Computed values

TiVPtS6 (Cm) by BEEF-vdW -> ΔH_f -0.83 eV/atom
Cd6Si2NF (Fm-3m, No. 225) by PET-MAD-S 1.6 (machine-learned potential) -> ΔH_f 0.25 eV/atom
ordered Mg4Ag3Al0.5In0.5 (I4/mmm, No. 139) by PBEsol -> ΔH_f -0.19 eV/atom
TaLi3SSe3 (R3m, No. 160) by LDA -> ΔH_f -1.02 eV/atom
Ta3NbC4 (Fmm2) by r²SCAN -> ΔH_f -0.29 eV/atom
Li3ClI2 (Imm2, No. 44) by HSE06 (remark: doubtful: it includes the strain energy of another functional's geometry) -> ΔH_f -1.58 eV/atom
Sn3NiRu2La3 (P-62m, No. 189) by LDA -> ΔH_f -0.57 eV/atom
MgNa2I4 (Cmmm, No. 65) by PET-OMAD-S+D3(BJ) (machine-learned potential) -> ΔH_f -1.47 eV/atom
InGa4As3Bi2 (R3m, No. 160) by PBEsol -> ΔH_f -0.09 eV/atom
SnMgPbS3 (P3m1, No. 156) by PET-OMAD-S (machine-learned potential) -> ΔH_f -0.80 eV/atom
Al8Pt4IrNi (P2/m, No. 10) by r²SCAN -> ΔH_f -1.01 eV/atom
ordered In0.8Ga0.2P0.8Sb0.2 (Imm2, No. 44) by GAM -> ΔH_f -0.06 eV/atom
W2ZrS2Se4 (P3m1) by HSE06+D3(BJ) (remark: doubtful: it includes the strain energy of another functional's geometry) -> ΔH_f -0.85 eV/atom
PbFeTeO6 (P-31c, No. 163) by PBEsol -> ΔH_f -1.25 eV/atom
AuCu3PdDy (R3m, No. 160) by GAM (remark: doubtful: it includes the strain energy of another functional's geometry) -> ΔH_f -0.18 eV/atom
In4Al2N5As (P3m1) by MACE-MPA-0 (machine-learned potential) (remark: doubtful: it includes the strain energy of another functional's geometry) -> ΔH_f -0.28 eV/atom